First-principles data

NaLiGeBr4 [#74] by r²SCAN + spin-orbit coupling -> magnitude of the valence-band spin splitting 0.00 meV, valence-band linear Rashba/Dresselhaus spin-splitting coefficient 0.00 eV Å, conduction-band spin splitting 0.00 meV, CB spin-splitting coefficient α 0.00 eV Å
KCaBr3 (potassium calcium bromide) [#63] by r²SCAN + spin-orbit coupling -> magnitude of the valence-band spin splitting 0.00 meV, valence-band linear Rashba/Dresselhaus spin-splitting coefficient 0.00 eV Å, conduction-band spin splitting 0.00 meV, CB spin-splitting coefficient α 0.00 eV Å
SbP3Se9 [#9] by r²SCAN + spin-orbit coupling -> magnitude of the valence-band spin splitting 31 meV, conduction-band spin splitting 64 meV
Cs3MgCd2Cl9 [#164] by r²SCAN + spin-orbit coupling -> magnitude of the valence-band spin splitting 0.00 meV, valence-band linear Rashba/Dresselhaus spin-splitting coefficient 0.00 eV Å, conduction-band spin splitting 0.00 meV, CB spin-splitting coefficient α 0.00 eV Å